Within PBE, IrSn4 [Ccce] (remark: doubtful) is found to have an electronic density of states near the Fermi level (within about 0.2 eV) of 0.442 states/eV per atom.

AgBr2F3Na4 [No. 71] was studied in PBEsol, where its theoretical direct band gap equals 1.563 eV.

Within rev-vdW-DF2, SrPbPI [Pmm2] is found to have a wavenumber of the lowest-lying optical phonon at the Brillouin zone centre (negative if imaginary) of -27.62 cm^-1.

As measured, unstrained ZrO2 (phase not stated) has an electronic permittivity of 4.8 (refractive index squared) and a refractive index of 2.2 (at 633 nm). Within PBEsol, ZrO2 [Pca21] (-1.5% biaxial strain in the (001) plane) is found to have a wavenumber of the lowest-lying optical phonon at the Brillouin zone centre (negative if imaginary) of 126.5 cm^-1, an average ε∞ of 5.526 and a directionally averaged long-wavelength refractive index of 2.351.